Calculated properties

| crystal | symmetry | system | theory | remark | ω_max(Γ) [cm⁻¹] | measured |
|---|---|---|---|---|---|---|
| monoclinic CdPb2SnS4 (cadmium lead tin sulfide) | C2/m | - | PBEsol | without LO-TO splitting | 239 | - |
| cubic MoFe3Te4 (molybdenum iron telluride) | P-43m | - | MACE-MPA-0 (machine-learned potential) | without LO-TO splitting | 183 | - |
| cubic KPbF3 (potassium lead fluoride) | Pm-3m | - | PBEsol | doubtful; without LO-TO splitting | 188 | - |
| tetragonal intermetallic FeNi4Zn2Sn | P4/mmm | - | PBEsol | not the ground state; without LO-TO splitting | 262 | - |
| hexagonal intermetallic Au2In | P63/mmc | - | SevenNet-l3i5 (machine-learned potential) | without LO-TO splitting | 134 | - |
| monoclinic Cu2InAlO4 (copper indium aluminum oxide) | P2/m | pressurized to 3 GPa | PBEsol | without LO-TO splitting | 718 | - |
| tetragonal CsLiHgTe2 (cesium lithium mercury telluride) | I-4m2 | - | LDA | without LO-TO splitting | 276 | - |
| rhombohedral Ta2Ag2C (tantalum silver carbide) | R-3m | - | SevenNet-l3i5 (machine-learned potential) | without LO-TO splitting | 447 | - |
| tetragonal In2PdIr2MnTi2 | P-4m2 | - | PET-OMat-S (machine-learned potential) | without LO-TO splitting | 254 | - |
| VNb3C2N2 | P3m1 | - | MACE-MPA-0 (machine-learned potential) | without LO-TO splitting | 561 | - |
| rhombohedral InCdSbS | R3m | - | BLYP | without LO-TO splitting | 239 | - |
| triclinic intermetallic Au7Al | P-1 | - | PET-MAD-S 1.6 (machine-learned potential) | doubtful; without LO-TO splitting | 267 | - |
| trigonal Ta4Cr2C3 (tantalum chromium carbide) | P3m1 | - | PBEsol | without LO-TO splitting | 698 | - |
| HgIn4Sb4Te | R3m | - | MACE-MPA-0 (machine-learned potential) | without LO-TO splitting | 172 | - |
| gray As | R-3m | -1.2% biaxial strain in the (0001) plane | PET-OMat-S+D3(BJ) (machine-learned potential) | without LO-TO splitting | 253 | unstrained As (A7, R-3m): highest zone-centre phonon 257 cm⁻¹ (A1g mode, approximate, Raman spectroscopy) |
| trigonal intermetallic Ni8AuPdSn2 | P3m1 | - | MACE-MPA-0 (machine-learned potential) | without LO-TO splitting | 214 | - |
| Cr6AlSi | P4/mmm | - | PET-OMat-S (machine-learned potential) | without LO-TO splitting | 393 | - |
| orthorhombic CH3BrClF | Pnma | - | PET-MAD-S 1.6+D3(BJ) (machine-learned potential) | without LO-TO splitting | 3194 | - |
| monoclinic intermetallic Hf3Zr2Co2 | C2/m | - | SevenNet-0 (machine-learned potential) | without LO-TO splitting | 172 | - |
| cubic intermetallic NbMo4Co | F-43m | - | PET-OMat-S (machine-learned potential) | not the ground state; without LO-TO splitting | 318 | - |
| tetragonal intermetallic Ti5Ta4Cu | P4/mmm | - | MACE-MPA-0 (machine-learned potential) | without LO-TO splitting | 208 | - |
| orthorhombic intermetallic Ba2SnBi2 | Immm | - | MACE-MPA-0 (machine-learned potential) | without LO-TO splitting | 97 | - |
| tetragonal intermetallic Sr2RhFeSn2 | P-4m2 | - | SevenNet-0 (machine-learned potential) | not the ground state; without LO-TO splitting | 192 | - |
| monoclinic HfZr2MoN4 (hafnium zirconium molybdenum nitride) | C2 | - | MACE-MPA-0 (machine-learned potential) | without LO-TO splitting | 493 | - |